PBEsol predicts that MgCd2ZnTe4 (space group P3m1) has a me* of 0.09 mₑ.

r²SCAN gives H4MnO2BrCl (space group Cm) (ε_[010] = +0.5%, uniaxial) a magnetic moment per atom of 0.56 μ_B/atom.

PBEsol gives Ag2CuAl (space group P4/mmm) (under an applied pressure of 8 GPa) a density of states within about 0.2 eV of the Fermi energy of 0.278 states/eV per atom and a mean carrier speed at the Fermi energy of 11.13 10⁵ m/s.

PBEsol gives Ga3N2P (space group P3m1) ((0001) in-plane biaxial strain of -1%) a strain along the (0001) plane normal of 0.526 %.

PET-MAD-S 1.6 (machine-learned potential) predicts that LiNbS3 (space group R3c) has a lowest optical-branch frequency at the BZ center (negative for an imaginary mode) of 90.57 cm^-1.

r²SCAN gives Ga2AlAs2Sb (space group Imm2) (ε_[100] = -2.25%, uniaxial) an E_strained − E_unstrained of 4.562 meV atom⁻¹ and a uniaxial stress (+ tensile, − compressive) of -2.594 GPa.

PBEsol predicts that CuZn (space group R-3m) (+2.25% biaxial strain in the (0001) plane) (remark: doubtful) has an E_strained − E_unstrained of 9.424 meV atom⁻¹.

AM05 gives YNi2B2C (yttrium nickel borocarbide) (space group I4/mmm) an E_form of -0.54 eV/atom.

SevenNet-l3i5 (machine-learned potential) predicts that La2LuAlO6 (space group R-3) has a lowest optical-branch frequency at the BZ center (negative for an imaginary mode) of 65.84 cm^-1.

PBE predicts that rock-salt yttrium mononitride (ε_[110] = +1.6%, uniaxial) has an E_strained − E_unstrained of 3.168 meV atom⁻¹ and a uniaxial stress (+ tensile, − compressive) of 4.543 GPa.

WC gives NiFe2 (space group Fm-3m) a density of states within about 0.2 eV of the Fermi energy of 1.134 states/eV per atom, a mean carrier speed at the Fermi energy of 2.544 10⁵ m/s, a spin polarization ratio near the Fermi energy of -69.69 % and a largest atomic spin magnetic moment of 2.718 μB.

PBE gives Mg2PdZn (space group P4/mmm) (ε_[110] = -2%, uniaxial) an average volume per atom of 16.8 Å³ per atom.